Q: What does HSE06 give for a vanadium interstitial defect in c-Si (charge +2, spin 3/2, about Td symmetry, nucleus: V with 10 Si at 2.47 to 2.76 Å, part of the defect and with the most spin) (remark: transition-metal guests' couplings missed their lab check; the orbital term is left out, and may be large)?
A: The principal ⁵¹V hyperfine coupling constant of smallest magnitude is -64.7 MHz, the middle ⁵¹V HFC tensor eigenvalue (sorted by absolute value) is -64.7 MHz, the ⁵¹V HFC tensor eigenvalue with the largest absolute value is -64.7 MHz and the core spin-polarization contribution to A$_{iso}$(⁵¹V) is -189 MHz.